Calculated properties

S at the Cu(111)/TiN(111) coincidence interface with Ti-terminated TiN, one solute atom per 0.66 nm², matched at 4:3 surface cells, rotated by 30°, TiN strained by -2.4% and -2.4% | r2SCAN meta-GGA (remark: not checked against measurements; an idealized interface, with no sites tried inside the TiN; the conductor would break within itself first) | ΔE_seg^s, bulk Cu substitutional site → Cu fracture surface (negative if segregation is favored): -2.21 eV
Bi segregant at the O-terminated Cu(111)/α-Al2O3(0001) coincidence interface, one solute atom per 0.72 nm², matched at 13:4 surface cells, rotated by 13.9°, Al2O3 strained by -4.2% and -4.2% | r2SCAN meta-GGA (remark: not checked against measurements; an idealized interface, with no sites tried inside the Al2O3; the host has moments that may be an artifact; the fracture surfaces are metastable; the conductor would break within itself first; the bare oxygen-rich face may have a lower form) | ΔE_seg^s, bulk Cu substitutional site → Cu fracture surface (negative if segregation is favored): -3.66 eV
S at the coincidence interface of Cu(111) with cubic (3C) SiC(111) terminated by Si, one solute atom per 0.72 nm², matched at 13:9 surface cells, rotated by 13.9°, SiC strained by -1.4% and -1.4% | r2SCAN meta-GGA (remark: not checked against measurements; an idealized interface, with no sites tried inside the SiC; the conductor would break within itself first) | ΔE_seg^s, bulk Cu substitutional site → Cu fracture surface (negative if segregation is favored): -2.22 eV
Cl impurity at the Σ9 (221)[1-10] symmetric tilt grain boundary in face-centered cubic Cu, one solute atom per 0.77 nm² | r2SCAN meta-GGA (remark: not checked against measurements) | solute energy at the most stable free-surface site on either side of the fracture, relative to substitutional solution in bulk Cu (negative = segregates): -4.08 eV
Au solute at the CSL-matched Cu(111)‖Ru(0001) interface, one solute atom per 0.72 nm², matched at 13:12 surface cells, rotated by 16.1°, Ru strained by -2.7% and -2.7% | r2SCAN meta-GGA (remark: not checked against measurements; an idealized interface, with no sites tried inside the Ru; the conductor would break within itself first) | solute segregation energy from a bulk Cu substitutional site to the Ru fracture surface (negative = favourable): 0.10 eV
Ge at the Cu/β-Si3N4 coincidence phase boundary, (111) plane of Cu against (0001) plane of β-Si3N4, one solute atom per 0.50 nm², matched at 9:1 surface cells, rotated by 0°, Si3N4 strained by -0.3% and -0.3% | r2SCAN meta-GGA (remark: not checked against measurements; an idealized interface, with no sites tried inside the Si3N4; the conductor would break within itself first; the fracture surfaces are metastable; includes a transfer of charge that parted faces wouldn't have) | surface segregation energy E_seg^surf relative to substitution in bulk Cu, solute on the Si3N4 fracture surface (negative if bound): -0.18 eV
Mn at the Cu/TaN coincidence phase boundary, (111) plane of Cu against the N-terminated (0001) plane of WC-type TaN, one solute atom per 0.66 nm², matched at 4:3 surface cells, rotated by 30°, TaN strained by -0.6% and -0.6% | r2SCAN meta-GGA (remark: not checked against measurements; an idealized interface, with no sites tried inside the TaN; the fracture surfaces are metastable) | ΔE_seg^s, bulk Cu substitutional site → Cu fracture surface (negative if segregation is favored): -0.14 eV
Zr at the coincidence interface of Cu(111) with two sheets of graphene, one solute atom per 0.66 nm², matched at 12:13 surface cells, rotated by 16.1°, graphene strained by -1.5% and -1.5% | r2SCAN+rVV10 (remark: not checked against measurements; an idealized interface, with no sites tried inside the graphene) | ΔE_seg^s, bulk Cu substitutional site → Cu fracture surface (negative if segregation is favored): -0.42 eV
Zn at the coincidence interface of Cu(111) with Ta-terminated trigonal Ta2N(0001), one solute atom per 0.72 nm², matched at 13:9 surface cells, rotated by 13.9°, Ta2N strained by -1.2% and -1.2% | r2SCAN meta-GGA (remark: not checked against measurements; an idealized interface, with no sites tried inside the Ta2N; the conductor would break within itself first) | ΔE_seg^s, bulk Cu substitutional site → Cu fracture surface (negative if segregation is favored): -0.24 eV